Calculated properties

DFT (r2SCAN) gives SrPb2P2 (R-3m) an enthalpy of formation of -0.64 eV per atom.